MgCoPt2 in P4/mmm, No. 123 was studied in DFT-r2SCAN, where its spin polarisation P(EF) equals -30 %.